- AgMgPO4 in I-4: r²SCAN (remark: signs depend on the cell's orientation) piezoelectric matrix element e14 (stress-charge form) -0.17 C/m², piezoelectric matrix element e15 (stress-charge form) 0.01 C/m², piezoelectric matrix element e31 (stress-charge form) 0.13 C/m², piezoelectric matrix element e36 (stress-charge form) -0.27 C/m²
- LaGaOSe2 in Pca21: r²SCAN (remark: signs depend on the cell's orientation) piezoelectric matrix element e15 (stress-charge form) 0.02 C/m², piezoelectric matrix element e24 (stress-charge form) 0.13 C/m², piezoelectric matrix element e31 (stress-charge form) 0.13 C/m², piezoelectric matrix element e32 (stress-charge form) 0.09 C/m², piezoelectric matrix element e33 (stress-charge form) -0.08 C/m²
- hexagonal Ba4OI6 in P6_3mc, hexagonal: r2SCAN+rVV10 and r2SCAN (remark: signs depend on the cell's orientation) piezoelectric matrix element e15 (stress-charge form) -0.02 C/m², piezoelectric matrix element e31 (stress-charge form) 0.05 C/m², piezoelectric matrix element e33 (stress-charge form) -0.16 C/m²
- triclinic VO2 in P1, triclinic: r2SCAN+U and HSE06 (remark: signs depend on the cell's orientation) piezoelectric matrix element e31 (stress-charge form) -0.01 C/m², piezoelectric matrix element e32 (stress-charge form) 0.13 C/m², piezoelectric matrix element e33 (stress-charge form) 0.02 C/m², piezoelectric matrix element e34 (stress-charge form) 0.28 C/m², piezoelectric matrix element e35 (stress-charge form) -0.54 C/m², piezoelectric matrix element e36 (stress-charge form) 0.48 C/m²
- YAB (YAl3(BO3)4): r²SCAN (remark: signs depend on the cell's orientation) piezoelectric matrix element e11 (stress-charge form) -0.97 C/m², piezoelectric matrix element e14 (stress-charge form) 0.33 C/m²
- hexagonal Nd3CuSnS7 in P6_3, hexagonal: r²SCAN (remark: signs depend on the cell's orientation) piezoelectric matrix element e14 (stress-charge form) 0.04 C/m², piezoelectric matrix element e15 (stress-charge form) 0.15 C/m², piezoelectric matrix element e31 (stress-charge form) 0.23 C/m², piezoelectric matrix element e33 (stress-charge form) -1.36 C/m²
- triclinic Ti5O9 in P1, triclinic: r2SCAN+U and HSE06 (remark: signs depend on the cell's orientation) piezoelectric matrix element e31 (stress-charge form) -0.40 C/m², piezoelectric matrix element e32 (stress-charge form) -0.28 C/m², piezoelectric matrix element e33 (stress-charge form) -0.64 C/m², piezoelectric matrix element e34 (stress-charge form) -0.10 C/m², piezoelectric matrix element e35 (stress-charge form) -0.16 C/m², piezoelectric matrix element e36 (stress-charge form) 0.08 C/m²
- monoclinic CaZn3F8 in Cm, monoclinic: r²SCAN (remark: signs depend on the cell's orientation) piezoelectric matrix element e11 (stress-charge form) -0.44 C/m², piezoelectric matrix element e12 (stress-charge form) -0.14 C/m², piezoelectric matrix element e13 (stress-charge form) -0.31 C/m², piezoelectric matrix element e15 (stress-charge form) 0.07 C/m², piezoelectric matrix element e24 (stress-charge form) -0.10 C/m², piezoelectric matrix element e26 (stress-charge form) 0.03 C/m²